1. ordered Hf0.5Zr0.5O2 [#7], pair made of substitutional C on the O site and substitutional Y on the Hf site, polar orthorhombic phase, Hf and Zr in alternate (001) planes, charge +1, on the O site with 2 Zr at 2.04 to 2.16 Å and 1 Hf at 2.13 Å, atom: Zr with 6 O at 2.03 to 2.28 Å and 1 C at 2.12 Å, 2.1 Å from the defect: HSE06 ΔSCF on r2SCAN geometries (remark: such values missed their lab check, which had only other elements) core-level Zr 3d binding-energy shift (relative to the perfect crystal) -1.07 eV
2. hexagonal lanthanum sesquioxide [#164], pair made of substitutional Zr on the La site and interstitial O, charge -1, atom: Zr with 5 O at 1.94 to 2.24 Å, part of the defect: PBEsol ΔSCF on r2SCAN geometries (remark: such values missed their lab check, which had only other elements) core-level Zr 3d binding-energy shift (relative to Zr on La's site at charge +1) -0.79 eV
3. baddeleyite (zirconium(IV) oxide), substitutional Se on the O site, charge +2, on the O site with 3 Zr at 2.05 to 2.16 Å, atom: Zr with 6 O at 2.02 to 2.18 Å and 1 Se at 2.96 Å, 2.3 Å from the defect: PBEsol ΔSCF on r2SCAN geometries (remark: such values missed their lab check, which had only other elements) core-level Zr 3d binding-energy shift (relative to the perfect crystal) 0.48 eV
4. o-Hf0.5Zr0.5O2(100)/a-SiO2 heterostructure, Zr atom (bonded to 6 O at 2.03 to 2.29 Å and 1 H at 2.15 Å; bonded to the added H; 1.1 Å into the orthorhombic Hf0.5Zr0.5O2 from the interface) at interstitial H (charge -1; 0.4 Å into the amorphous SiO2 from the interface) in a stack: PBEsol ΔSCF on HSE06 geometries (remark: atoms' shifts narrowly missed their lab check; one small model of the interface; the alloy is an ordered stand-in) core-level Zr 3d binding-energy shift (relative to the same atom without the defect) -0.39 eV, initial-state part of the Zr 3d shift (relative to the same atom without the defect) -0.34 eV
5. zircon-type ZrSiO4, pair made of substitutional N on the O site and substitutional P on the Si site, charge -2, atom: Zr with 7 O at 2.05 to 2.44 Å and 1 N at 2.16 Å, 2.2 Å from the defect: PBEsol ΔSCF on r2SCAN geometries (remark: such values missed their lab check, which had only other elements) core-level Zr 3d binding-energy shift (relative to the perfect crystal) -1.37 eV
6. a-ZrO2/a-Al2O3 stack, Zr atom (bonded to 6 O at 1.94 to 2.64 Å; 2.1 Å from the defect's centre; 4.6 Å into the amorphous ZrO2 from the interface) at an O vacancy (charge +1; spin moment 1 μB; 5.7 Å into the amorphous ZrO2 from the interface) in a stack: HSE06 ΔSCF (remark: atoms' shifts narrowly missed their lab check; one small model of the interface; the mean of any spin-split line; includes a move of the unpaired electrons, which photoemission may not show) core-level Zr 3d binding-energy shift (relative to the same atom without the defect) -0.42 eV